Calculated properties

## HgPdTeO6 (space group P-31c)
r²SCAN results
principal component of the electric field gradient at the mercury site: -6.79 ×10²¹ V/m²
EFG asymmetry parameter η at the Hg site: 0.00
magnitude of CQ(Hg): 63.5 MHz
position of the highest-frequency peak in the mercury NQR spectrum: 31.8 MHz

## KSbO3-type Bi3Ir3O11
r²SCAN results
principal component of the electric field gradient at the iridium site: 16.2 ×10²¹ V/m²
EFG asymmetry parameter η at the Ir site: 0.84
magnitude of CQ(Ir): 320 MHz
position of the highest-frequency peak in the iridium NQR spectrum: 178 MHz